beta-Si$_{3}$N$_{4}$, native N interstitial (N$_{i}$), charge 0, spin 1/2, about Cs symmetry, nucleus: N with 1 N at 1.31 Å and 2 Si at 1.70 to 1.75 Å, part of the defect, 1.31 Å from the atom with the most spin
functional: HSE06 hybrid DFT
remark: the sign means little, as η is near 1
quadrupolar coupling constant C$_{Q}$ for nitrogen-14: 2.84 MHz
electric field gradient asymmetry parameter: 0.91